Simulation summary

compound & system & method & remark & result \\
\hline
the reaction BHCl2* → BCl2* + H* on Ru(0001) & - & r2SCAN+rVV10//rev-vdW-DF2 & not checked against measurements & surface reaction energy ΔE, each adsorbate in its own cell 0.03 eV \\
a-InGaZnO$_4$ at a low density of 5.53 g/cm³ & Ga atom (bonded to 4 O; 3.76 Å from the defect) at an O vacancy (charge 0; the missing O was bonded to 1 Ga and 2 Zn; nearest metals Ga at 1.4 Å, Zn at 1.8 Å, Ga at 2.9 Å, Zn at 3.1 Å and Ga at 3.8 Å) & r2SCAN & not checked against measurements; a learned potential made the glass; with the core hole its sign may differ & initial-state Ga 1s core-level shift (CLS) from the mean Ga binding energy in the defect-free film -0.32 eV; defect-induced initial-state shift in the Ga 1s binding energy of the same atom 0.19 eV \\
HfO$_2$/SiO$_2$/(110) Si heterostructure & mean line of the regular Si atoms inside the Si in a stack & PBEsol on HSE06 geometries & one small model of the interface; the frozen core made Si's shifts 12% too large in test molecules & RMS deviation of per-atom initial-state Si 2p shifts from their mean 0.06 eV \\
gas-phase dissociative electron attachment e⁻ + TaCl2(OEt) → TaCl(OEt) + Cl⁻ & - & r2SCAN-D4//ωB97X-D3(BJ) & not checked against measurements; a ground state's spin is unsure & minimum energy thermochemically required for the reaction at 0 K 1.25 eV \\